First-principles data

crystal; theory; remark; calculated optical gap E_opt from Tauc extrapolation [eV]; n (λ = 633 nm)
amorphous zirconium titanium niobium oxide (Ti/(Zr+Ti+Nb) = 0.36, Nb/(Zr+Ti+Nb) = 0.2); r²SCAN with HSE06's shift; a learned potential made the glass; 4.26; 2.282